rhombohedral In2O3, (0001) facet, d_slab = 7.3 Å; PBE; E_vac − E_CBM: 5.2 eV; vs expt.: In2O3 (Ia-3): electron affinity = 4.45 eV
defect stannite ZnGa2S4, (101) facet, d_slab = 18.6 Å; PBEsol; E_vac − E_CBM: 4.5 eV
orthorhombic PbBr2 (space group Cmce, #64), two-dimensional crystal, 1 ML; LAK; E_vac − E_CBM: 4.0 eV
AlN, (0001) slab, thickness ≈ 15 Å; PBEsol; E_vac − E_CBM: 2.0 eV
half-Heusler TiPtGe (space group F-43m, #216), (110) facet, d_slab = 10.5 Å; PBEsol; E_vac − E_CBM: 4.2 eV
ScCu2InO4 (space group P-3m1), (11-20) surface, 4.8 Å film; WC; E_vac − E_CBM: 3.6 eV
monoclinic MgGeO3 (space group C2/m, #12), (100) facet, d_slab = 12.4 Å; revPBE; E_vac − E_CBM: 4.5 eV
monoclinic Ga2Al2GeO8 (space group C2/m, #12), (001) facet, d_slab = 15.2 Å; WC; E_vac − E_CBM: 5.4 eV
trigonal In2TeSe (space group P3m1, #156), two-dimensional crystal, 2-layer slab; r²SCAN+D3(BJ); E_vac − E_CBM: 4.2 eV
GaTeCl (space group Pnnm), sheet, 1 layer; HSE06@PBE; E_vac − E_CBM: 3.8 eV
monoclinic W2Mo2S7Se (space group Pm, #6), two-dimensional crystal, 2-layer slab; PBE+D3(BJ) (remark: doubtful); E_vac − E_CBM: 3.9 eV
rhombohedral InAlPSb (space group R3m, #160), (11-20) facet, d_slab = 4.3 Å; PBE; E_vac − E_CBM: 3.7 eV
MoTe2, two-dimensional crystal; PBEsol; E_vac − E_CBM: 3.7 eV
diamond-cubic Ge, (110) facet, d_slab = 8.0 Å, hydrogen termination; PBE; E_vac − E_CBM: 3.7 eV
Ge3Si (space group C2/m), (100) surface, 19.5 Å film, hydrogen-capped; r2SCAN; E_vac − E_CBM: 3.6 eV
HfSSe (space group P-3m1), sheet, 2 layers; PBE+D3(BJ); E_vac − E_CBM: 5.1 eV